Computed values

According to ωB97X-D3(BJ), gaseous ScCl2(NHtBu)⁻ (doublet, anion of: (tert-butylamido)dichloroscandium) has a Sc-Cl distance (center to ligand) of 2.416 Å, a Sc-N distance of 2.047 Å, a Cl-Sc-Cl angle of 126 degrees, a smallest Cl-Sc-N angle of 112 degrees and a largest Cl-Sc-N angle of 122 degrees.